{"compound": "NiAu2In4", "space_group": "R-3m, rhombohedral", "system": "on the lattice of PdAu2In4", "method": "r²SCAN", "DOS within ~0.2 eV of EF [states/eV per atom]": 0.414}
{"compound": "AgAl5", "space_group": "C2/m, monoclinic", "system": "on the lattice of NiAl5", "method": "optB86b-vdW", "DOS within ~0.2 eV of EF [states/eV per atom]": 0.366}
{"compound": "TiTaCu", "space_group": "P4/nmm, tetragonal", "system": "at 6 GPa", "method": "r²SCAN+SOC", "DOS within ~0.2 eV of EF [states/eV per atom]": 0.889}
{"compound": "CoPt8", "space_group": "I4/mmm, tetragonal", "system": "+0.75% biaxial strain in the (001) plane", "method": "LDA", "DOS within ~0.2 eV of EF [states/eV per atom]": 1.490, "spin polarisation of the electronic states near the Fermi level [%]": -35.63, "max. atomic spin moment ms [Bohr magnetons]": 2.070}